DFT results

| Formula | Symmetry | System | Functional | Remark | Calculated band gap [eV] | measured |
|---|---|---|---|---|---|---|
| LuAgMo2O8 | P-3m1 | at 20 GPa | HSE06 | - | 4.01 | LuAgMo2O8 (scheelite-type, I41/a) at ambient pressure: band gap 3.08 eV |
| GaPt2SiZn4 | No. 189 | - | TM | - | 0.00 | - |
| MoS6V2 | No. 187 | - | HSE06 | doubtful | 0.48 | - |
| Ba2LaRuO6 | R-3 | +1% uniaxial strain along [0001] | mBJ | - | 1.62 | - |